Computed values

Compound & Space group & Functional & Remark & K0 [GPa] \\
\hline
monoclinic Ta₃TeSe₅ & Cm & rVV10 & - & 42 \\
tetragonal ordered Pd₅Zn₀.₂₅Cd₀.₇₅ & I4/mmm & MACE-MPA-0 (machine-learned potential) & - & 138 \\
monoclinic FrCsH₂O₂ & Cm & HSE & - & 11 \\
tetragonal IrGa₄Al & I4/mcm & GGA-PBEsol & - & 110 \\
orthorhombic Co₃Rh₂NiAl₆ & Immm & PET-OMat-S (machine-learned potential) & - & 173 \\
trigonal Ag₂Cu₅Al₅ & P3m1 & PET-OMat-S (machine-learned potential) & - & 102 \\
tetragonal RhCo & P4/mmm & BEEF-vdW & - & 186 \\
orthorhombic NbNiSi & Pnma & GGA-PBEsol & - & 223 \\
Ba2Bi2O2Te3 & C2/m & SevenNet-0 (machine-learned potential) & - & 26 \\
hexagonal Sc₂Ni₃Si & P6₃/mmc & GGA-PBEsol & - & 158 \\
SnPtO4 & C2/m & SevenNet-l3i5+D3(BJ) (machine-learned potential) & - & 69 \\
orthorhombic Mg₃NiO₄ & Cmmm & GGA-PBEsol & - & 171 \\
tetragonal Fe₅Pt₃PdNi & P4mm & EAM (force field) & - & 184 \\
tetragonal CaMgAu₂ & P4/mmm & GGA-PBEsol & - & 72 \\
monoclinic ordered Al₀.₅Ga₁.₅S₃ & Cm & GGA-PBEsol & - & 30 \\
monoclinic MgZr₃Sc₃Sn & Pm & GGA-PBEsol & - & 79 \\
orthorhombic Mn₅PtC₂ & Immm & MACE-MPA-0 (machine-learned potential) & doubtful: the cell is unstable against strain in DFT & 205 \\
B5N2P2As & I-4m2 & GFN1-xTB (tight binding) & - & 210 \\
tetragonal CaPbMo₂O₈ & I4̄ & r²SCAN & - & 79 \\
tetragonal GdPt₂Ge₂ & P4/nmm & PET-OMat-S (machine-learned potential) & - & 124 \\
YGaCl4 & C2/m & rVV10 & - & 17 \\
triclinic Ta₃NbV₂N₃ & P1 & MACE-MPA-0 (machine-learned potential) & - & 263 \\
tetragonal HfPtNiZn & I4̄m2 & PET-OMat-S (machine-learned potential) & - & 168 \\
tetragonal ordered Sr₀.₅Ca₁.₅CuSb & P4̄m2 & r²SCAN & - & 43 \\
rhombohedral HfZrSnS₆ & R3 & rVV10 & - & 36 \\
rhombohedral BiSb₆As & R3m & GGA-PBEsol & - & 47 \\
orthorhombic Pt₅Cu₆Zn & Immm & GGA-PBEsol & - & 212 \\
monoclinic Nb₅Cu & P2/m & MACE-MPA-0 (machine-learned potential) & - & 167 \\
Ga12Sn3Sb6TeS2 & Fmm2 & GGA-PBEsol & - & 47 \\
cubic MgInBi & F4̄3m & PET-OMAD-S (machine-learned potential) & - & 35 \\
triclinic Ba₂Ca₄AlPb & P1̄ & PET-OMat-S (machine-learned potential) & - & 20 \\
rhombohedral ordered Hf₀.₅Ti₀.₅Ni & R3̄m & PET-OMat-S (machine-learned potential) & - & 136 \\